Computed values

SrCa2Te3 in Immm, (010) surface, 9.6 Å film by optB88-vdW (remark: doubtful: it includes the strain energy of another functional's geometry) -> surface energy per unit area 0.4 J m-2
VPd₅ in #65, (010) surface plane, slab thickness = 22.8 Å by DFT-PBEsol -> electronic density of states near the Fermi level (within about 0.2 eV) 1.018 states/eV per atom, spin polarisation in the vicinity of the Fermi level 26.03 %, largest on-site spin moment 0.556 Bohr magnetons
In₃GaSe₃S, freestanding sheet by DFT (r2SCAN) -> ionisation energy 6.3 eV
Y5NiAu4 in P4/mmm, (101) surface, 6.9 Å film by DFT-PBEsol -> workfunction 3.5 eV
Li₂MgGeTe₄ in #82 by DFT (r2SCAN) -> a-axis lattice constant 6.463 Å, unit cell dimension c 12.07 Å
YScN2 in I41/amd by PET-OMAD-S+D3(BJ) (machine-learned potential) -> VRH shear modulus G 142.1 GPa, Young's modulus (Voigt–Reuss–Hill average) 339.1 GPa, elastic constant C11 388.1 GPa, elastic constant C12 75.82 GPa, elastic constant C13 79.65 GPa, elastic constant C33 409.8 GPa
Cu2SiSeTe2 in Cmc21 by PET-OMAD-S (machine-learned potential) -> VRH shear modulus G 24.85 GPa, Young's modulus (Voigt–Reuss–Hill average) 65.86 GPa, ν_VRH 0.325, aggregate compressional wave velocity VP 4.097 km s⁻¹, polycrystalline transverse sound velocity 2.086 km s⁻¹, Debye temperature derived from elastic moduli 242.2 K
BaAu2Ga2 in I4/mmm, Ag substituting for Au, 1 in 10 by DFT (LDA) (remark: doubtful: it includes the strain energy of another functional's geometry) -> substitution energy 0.7 eV